{"formula": "Rb3Au2I5", "sg": "C2/m", "xc": "DFT (PBE)", "calculated density [g/cm^3]": 3.01, "cohesive energy of the solid [eV per atom]": 2.41}
{"formula": "triclinic NbSe2I2", "sg": "P-1", "xc": "DFT (PBE)", "calculated density [g/cm^3]": 4.70, "E_compound − E_competing phases [meV atom⁻¹]": -20, "cohesive energy of the solid [eV per atom]": 3.56}
{"formula": "D019 Co3Pt", "sg": "P63/mmc", "xc": "DFT (PBE)", "calculated density [g/cm^3]": 12.62, "E_compound − E_competing phases [meV atom⁻¹]": -50, "cohesive energy of the solid [eV per atom]": 5.24, "electronic density of states at the Fermi level N(E_F) [per eV per atom]": 0.57}
{"formula": "orthorhombic U2WOs2", "sg": "Cmcm", "xc": "r2SCAN meta-GGA", "calculated density [g/cm^3]": 19.48, "cohesive energy of the solid [eV per atom]": 7.11, "electronic density of states at the Fermi level N(E_F) [per eV per atom]": 0.68}
{"formula": "monoclinic NbI2Br2", "sg": "Cm", "xc": "r2SCAN+rVV10", "calculated density [g/cm^3]": 5.14, "E_compound − E_competing phases [meV atom⁻¹]": 30, "cohesive energy of the solid [eV per atom]": 3.33}
{"formula": "tetragonal RbReO4", "sg": "I4_1/a", "xc": "r2SCAN meta-GGA", "calculated density [g/cm^3]": 4.95, "E_compound − E_competing phases [meV atom⁻¹]": -184, "cohesive energy of the solid [eV per atom]": 5.33, "experiment": "density = 4.99 g/cm³ (H0_4)"}
{"formula": "TaV2C2P", "sg": "P63/mmc", "case": "no spin", "xc": "r2SCAN meta-GGA", "calculated density [g/cm^3]": 8.43, "cohesive energy of the solid [eV per atom]": 6.71, "electronic density of states at the Fermi level N(E_F) [per eV per atom]": 0.70}
{"formula": "tetragonal CsMgSb", "sg": "P4/nmm", "xc": "r2SCAN meta-GGA", "calculated density [g/cm^3]": 4.21, "cohesive energy of the solid [eV per atom]": 2.39}
{"formula": "orthorhombic BiSbS2Cl2", "sg": "Pmc2_1", "xc": "r2SCAN meta-GGA", "calculated density [g/cm^3]": 4.77, "E_compound − E_competing phases [meV atom⁻¹]": 31, "cohesive energy of the solid [eV per atom]": 2.90}
{"formula": "perovskite KVF3", "xc": "DFT (PBE)", "calculated density [g/cm^3]": 3.37, "E_compound − E_competing phases [meV atom⁻¹]": 76, "cohesive energy of the solid [eV per atom]": 4.58}
{"formula": "hexagonal Tm4BeS7", "sg": "P6_3", "xc": "HSE06 hybrid DFT", "calculated density [g/cm^3]": 5.51, "E_compound − E_competing phases [meV atom⁻¹]": 79}
{"formula": "rhombohedral PaZrAs2", "sg": "R-3m", "case": "spin-paired calculation", "xc": "r2SCAN meta-GGA", "calculated density [g/cm^3]": 8.84, "cohesive energy of the solid [eV per atom]": 5.71, "electronic density of states at the Fermi level N(E_F) [per eV per atom]": 0.886}
{"formula": "B2 ScIr", "sg": "Pm-3m", "xc": "r2SCAN meta-GGA", "calculated density [g/cm^3]": 11.89, "E_compound − E_competing phases [meV atom⁻¹]": -122, "cohesive energy of the solid [eV per atom]": 6.70, "electronic density of states at the Fermi level N(E_F) [per eV per atom]": 0.19}
{"formula": "Li9Al4", "sg": "C2/m", "xc": "DFT (PBE)", "calculated density [g/cm^3]": 1.31, "E_compound − E_competing phases [meV atom⁻¹]": -3, "cohesive energy of the solid [eV per atom]": 2.33, "electronic density of states at the Fermi level N(E_F) [per eV per atom]": 0.24}
{"formula": "Tl2Ag2SnTe4", "sg": "Ibam", "xc": "r2SCAN+rVV10", "calculated density [g/cm^3]": 7.31, "E_compound − E_competing phases [meV atom⁻¹]": 33, "cohesive energy of the solid [eV per atom]": 2.93, "electronic density of states at the Fermi level N(E_F) [per eV per atom]": 0.06}
{"formula": "Mn3Cr2Si3O12", "sg": "Ia-3d", "xc": "r2SCAN+U", "calculated density [g/cm^3]": 4.43, "E_compound − E_competing phases [meV atom⁻¹]": 14}